Simulation summary

Ag2HgSiTe4 (Pmn21) by r2SCAN meta-GGA -> effective mass of electrons 0.06 m_0
Hf2N (Pnnm) by GGA-PBEsol -> density of states within about 0.2 eV of the Fermi energy 0.434 states/eV per atom
SrPbSe2 (R-3m), on the lattice of CaPbSe2 by HSE06 hybrid DFT -> calculated smallest direct gap 2.097 eV
monoclinic ZrTiPSe2 (P2/m, monoclinic) by MACE-MPA-0 (machine-learned potential) (remark: doubtful: it includes the strain energy of another functional's geometry) -> formation energy -1.24 eV/atom
wurtzite CdSe (P63mc, hexagonal), (11-20) plane strained biaxially by +1.6%, remaining dimensions unchanged by HSE06 hybrid DFT -> calculated smallest direct gap 1.432 eV; vs expt.: unstrained CdSe (α, P63mc): band gap = 1.74 eV (298 K)
trigonal ScIn2N3 (P-3m1, trigonal) by GW (G0W0 from HSE06) -> calculated VBM–CBM gap 2.26 eV
FrCs3Br4 (Cmmm), -0.75% biaxial strain in the (010) plane by GGA-PBEsol -> E(ε) − E(0) 0.562 meV per atom, mean in-plane stress σ∥ (positive = tensile) -0.260 GPa
tetragonal Ca2Pd (I4/mmm, tetragonal) by r2SCAN meta-GGA -> out-of-plane (c-axis) ρλ product 16.94 10⁻¹⁶ Ω m²